{"compound": "the gas-phase dissociation SiH3Cl → SiH2Cl + H", "method": "PBE0-D3(BJ)//ωB97X-D3(BJ)", "remark": "not checked against measurements", "BDE at 0 K [eV]": 3.69}
{"compound": "amorphous Si3N4 with 4.3 NH2 and 4.3 NH per nm² versus amorphous SiO2 with 4.1 OH per nm²", "system": "initial uptake of (cyclopentadienyl)trimethoxohafnium with no inhibitor, precursor at 10 Pa", "method": "transition-state theory on rev-vdW-DF2//r²SCAN+rVV10 (no better than guessing on published processes)", "remark": "this method missed its lab check on sticking probabilities; first steps on ideal surfaces, not a film's selectivity; one patch of a glass that a learned potential made; the slab has a lower form; this approach missed its lab check on selectivity", "log10 of the Si₃N₄/SiO₂ uptake rate ratio at 150 °C": -5.4, "log10 of the Si₃N₄/SiO₂ uptake rate ratio at 250 °C": -5.7, "log10 of the Si₃N₄/SiO₂ uptake rate ratio at 350 °C": -4.9}
{"compound": "CoSi₂Y", "space_group": "Cmcm, no. 63", "system": "r2SCAN structure, axes c < a < b", "method": "r²SCAN", "G/A (ballistic) across (001) [×10¹⁵ S/m²]": 0.751, "G/A (ballistic) across (100) [×10¹⁵ S/m²]": 0.622, "G/A (ballistic) across (010) [×10¹⁵ S/m²]": 0.318, "G/A (ballistic) across (110) [×10¹⁵ S/m²]": 0.612, "G/A (ballistic) across (101) [×10¹⁵ S/m²]": 0.697, "G/A (ballistic) across (011) [×10¹⁵ S/m²]": 0.736}
{"compound": "gaseous HfCl3(OSiH3)", "system": "name: trichloro(siloxo)hafnium", "method": "binary-encounter-Bethe (BEB) theory on Hartree-Fock orbitals with an ωB97M-V threshold", "remark": "not checked against measurements; Hartree-Fock's electronic state may differ from DFT's", "peak value of the total electron ionisation cross-section Q_ion [Å²]": 17.2, "electron impact energy at maximum σ_ion [eV]": 74}